compound; space group; case; functional; remark; result
zinc-blende ZnS; F-43m; vacancy of S next to a vacancy of Zn, in its lowest form at each charge; DD-r2SCAN; not checked against measurements; "(2−/0) transition level above the valence band 2.63 eV; pressure coefficient of the (0/-2) charge transition level with respect to the valence band edge -105 meV/GPa; pressure derivative of the (0/-2) level depth below the conduction-band minimum 167 meV/GPa"
tetragonal Nb4N3; I4/mmm; zirconium dopant on a niobium site, the lowest of the inequivalent sites, rich limits set by the pure elements or spontaneous vacancies, ignoring other compounds; RPBE on r2SCAN geometries; not checked against measurements; "Zr impurity formation energy in the Nb-rich limit, referenced to bulk Zr -1.13 eV; Zr impurity formation energy in the N-rich limit, referenced to bulk Zr -2.50 eV"
diffusion of the pair of substitutional Co and a vacancy on Al sites in bulk CsCl-type RhAl; -; -; DFT (r2SCAN); not checked against measurements; barrier to migration 2.61 eV
amorphous Al2O3 on an amorphous InGa3Zn2O8 substrate; -; "O atom (bonded to 1 H at 0.98 Å and 2 Al at 1.78 to 1.87 Å; bonded to the added H; 2.4 Å into the amorphous Al2O3 from the interface) at an O vacancy with added 2 H (charge +4; 1.1 Å into the amorphous Al2O3 from the interface) in a stack"; HSE06 ΔSCF; "atoms' shifts narrowly missed their lab check; one small model of the interface; includes a wider rearrangement of the stack; an unsure alignment; atoms move off their sites; the passivant doesn't stay bonded at the defect"; oxygen 1s binding energy minus its average over the interior of the amorphous Al2O3 lacking the defect 3.47 eV
(101) surface of α-cristobalite SiO2 with a single-silanol density of 4.9 nm⁻²; -; "Cl atom (in Cl2H2O2V; bonded to V; accepting an H bond from O) of the adsorbed product of the step O-VOCl2* + H2O → O-VCl2(OH)2* (earlier: VOCl3 binds at O-H and loses Cl as HCl), coverage 0.61 per nm²"; HSE06 ΔSCF on r2SCAN+rVV10 geometries; "not checked against measurements; the product may have lower forms"; chemical shift ΔEb of the chlorine 2p3/2 binding energy relative to chlorine bonded to vanadium in VOCl3 vapour -2.04 eV
tetragonal Ta4N5; I4/m; V_N–F complex, the lowest of the inequivalent N sites, F next to 4 Ta and 12 N, including the vacancy's formation, F taken from F2 gas, removed N referred to the pure element; DFT (r2SCAN); not checked against measurements; "solution energy E_sol excluding zero-point energy -0.33 eV; solution energy E_sol including zero-point energy -0.32 eV"
GaAs (F-43m) with Sc replacing 3.12% of the Ga atoms (6.9×10²⁰ cm⁻³); -; periodic array of neutral dopants, at the undoped r2SCAN lattice, no spin-orbit coupling; DFT (r2SCAN); not checked against measurements; "center of the conduction-band Sc d level relative to the valence band edge 1.97 eV; lower edge of the resonant Sc d level in the CB with respect to the VBM 1.67 eV; top of the Sc-derived d level resonant in the conduction band, referenced to Ev 2.31 eV; proportion of states occupied in the conduction-band Sc d level 0.0 %; projection of the conduction-band Sc d level onto the Sc atom 49 %"
aqueous conversion of [AsO(C6H4O2)]⁻ (trigonal pyramidal, singlet, ligand bound by 2 phenolic O) to [AsO(C6H5O2)(OH)]⁻ (trigonal pyramidal, singlet, ligand bound by 1 phenolic O, protonated at phenolic O); -; "balanced by liquid water; ligand, in any protonation state: catecholate"; PBE0-D3(BJ)/SMD//B3LYP-D4 with no outer waters; not checked against measurements; ΔG° at 25 °C 12.7 kJ mol⁻¹